Computed values

DFT-PBEsol run on CaMgSn (Pnma) (remark: without LO-TO splitting) finished: highest zone-center phonon frequency = 248 cm⁻¹
DFT (r2SCAN) run on MgZnSn2As4 (I-4), ε_biax = -1% in the (100) plane finished: volume = 26.2 Å³ per atom
rVV10 run on AlZn3GaSe6 (R3m) finished: shear modulus (Hill average) = 19.28 GPa, Young's modulus (Hill average) = 51.31 GPa, elastic constant C11 = 86.07 GPa, elastic constant C12 = 42.18 GPa, elastic constant C13 = 28.14 GPa, elastic constant C33 = 86.16 GPa
GFN1-xTB (tight binding) run on Cu7Te (Fm-3m) finished: volume = 14.6 Å³ per atom
r2SCAN+D3(BJ) run on Cu2Br3Cl (Pm) finished: net magnetic moment = 0.33 μB per atom
SevenNet-l3i5 (machine-learned potential) run on Ca2MgS3 (Immm) finished: volume = 21.6 Å³ per atom
LDA (VWN) run on PtIr2CuAl4 (P4mm) finished: density of states within about 0.2 eV of the Fermi level = 0.303 states/eV per atom
hybrid DFT (HSE06) run on NbMoCu6 (P4/mmm) finished: formation energy = 0.30 eV per atom
r2SCAN+SOC run on TaAs (I41md), +1.5% uniaxial strain along [001] finished: energy relative to the unstrained cell = 2.241 meV/atom, uniaxial stress, positive in tension = 2.770 GPa
PBE0+SOC run on CsSiO6I (P312) finished: volume = 15.9 Å³ per atom
vdW-DF2 run on Mg2SnSiO6 (R3) finished: transverse speed of sound in a polycrystal = 4.286 km/s, elastic Debye temperature = 645.1 K
DFT-PBEsol run on Ag6InSn (Fm-3m) finished: density of states within about 0.2 eV of the Fermi level = 0.297 states/eV per atom
DFT (r2SCAN) run on Ti2Ni2Cu2InAl (P-4m2) finished: formation energy = -0.40 eV per atom
optB86b-vdW run on NbHf5C6 (P-3m1) finished: density of states within about 0.4 eV of the Fermi level = 0.210 states/eV per atom
optB86b-vdW run on Pd2Si (P4/nmm) finished: formation energy = -0.61 eV per atom [observed: Pd2Si (P-62m): formation enthalpy -240 kJ/mol (298 K)]
rVV10 run on NaSnBr3 (Cmc21) finished: mean electron effective mass = 0.57 electron masses
hybrid DFT (HSE06) run on NbRhCoZn (I-4m2), P = 20 GPa (remark: without LO-TO splitting) finished: highest zone-center phonon frequency = 268 cm⁻¹
rVV10 run on CdSbBr (P21/m) finished: lattice constant a = 4.823 Å, lattice constant b = 4.269 Å, lattice constant c = 9.419 Å, density = 5.490 g/cm³, mean distance to the nearest neighbour = 2.798 Å, mean distance from Sb to its 3 nearest neighbours = 2.876 Å
optB88-vdW run on Hf3NiN (Cmcm) finished: density of states within about 0.2 eV of the Fermi level = 0.447 states/eV per atom
DFT (r2SCAN) run on RaPbSeO6 (P312) (remark: without LO-TO splitting) finished: highest zone-center phonon frequency = 660 cm⁻¹
hybrid DFT (HSE06) run on V2NiSi (P4/mmm) (remark: without LO-TO splitting) finished: highest zone-center phonon frequency = 401 cm⁻¹
hybrid DFT (HSE06) run on Au2HgSiS3Te (Cm), ε_biax = +0.75% in the (001) plane finished: volume = 26.6 Å³ per atom
DFT-PBEsol run on Sr3Sc2Ag2O5Se2 (I4/mmm) finished: bulk modulus = 91 GPa
PET-OMat-S (machine-learned potential) run on Ag2ZnGeS4 (I-42m) (remark: without LO-TO splitting) finished: highest zone-center phonon frequency = 350 cm⁻¹